Task: estimate the r²SCAN+U result for triclinic Sr3LaCo2Ta2O12 (space group P1, #1).
Answer: calculated least direct gap 1.12 eV and calculated band gap with spin-orbit coupling 1.09 eV

Q: What does HSE06 give for cubic HfP2O7 (space group Pa-3, #205)?
A: The calculated least direct gap is 7.32 eV, the calculated band gap with spin-orbit coupling is 7.20 eV and the calculated least direct gap with spin-orbit coupling is 7.27 eV.